Calculated properties

Calculations on a Zr3AsTe3(10-10) slab [P63/m, No. 176] with PBEsol yield an electron work function of 4.85 eV.